Computed values

We ran r2SCAN on HfWN2 (space group P-6) (-0.8% biaxial strain in the (10-10) plane) and found that its lattice constant c is 5.780 Å, its density is 14.23 g/cm³, its mean distance to the nearest neighbour is 2.085 Å, its shortest distance from Hf to its first shell of neighbours is 2.093 Å, its longest distance from Hf to its first shell of neighbours is 2.207 Å and its strain normal to the (10-10) plane is 0.592 %.
When MoRuCo (space group P21/m, monoclinic) is calculated with HSEsol, the theoretical band gap is 0.00 eV.